Simulation summary

When Be1 Br1 I1 (space group Cmmm) (temperature: 300, carriers: holes, doping: 19) is calculated with strained cells' stresses (r2SCAN+rVV10), the longitudinal (P-wave) modulus fed into AMSET is 15 GPa.
We ran strained cells' stresses (r2SCAN+rVV10) on Ca3N2H4 (space group R-3m) (temperature: 300, carriers: electrons, doping: 19) and found that its longitudinal (P-wave) modulus fed into AMSET is 123 GPa.
We ran strained cells' stresses (r2SCAN) on H1 Se1 Y1 (space group P$\bar{6}$m2) and found that its longitudinal (P-wave) modulus fed into AMSET is 176 GPa.
We ran strained cells' stresses (r2SCAN) on In1 O6 Pb2 Ta1 (space group R3) (temperature: 300, bands: hse06, carriers: holes, doping: 19) and found that its longitudinal (P-wave) modulus fed into AMSET is 189 GPa.